Formula	Symmetry	System	Theory	Result
spinel Zr3N4	-	calculated at 600 K	r2SCAN	50% quantile of the κL-weighted phonon frequency distribution for a 100 nm grain size 95 cm-1; 90% quantile of the κL-weighted phonon frequency distribution for a 100 nm grain size 298 cm-1
rhombohedral Ge2SeS	No. 160	-	r2SCAN	powder d_eff 45.5 pm/V; maximum second-order NLO coefficient d for co-polarized fundamental and SH waves 88.7 pm/V; Miller's ratio 0.114 pm/V
rhombohedral Y8C3O	No. 166	-	r2SCAN	ħω_p 2.7 eV; ⟨v_F²⟩^(1/2) 0.35 ×10⁶ m/s; ħω_ln 21 meV; α²F(ω)/ω-weighted RMS phonon energy 29 meV; product λ⟨ω²⟩ of electron-phonon coupling strength and mean-square phonon energy 240 meV²; phonon energy at which the cumulative electron-phonon coupling λ(ω) reaches half its total 19 meV
HfP2S6	R3	-	r2SCAN+rVV10 and r2SCAN	stiffness coefficient c15 2.5 GPa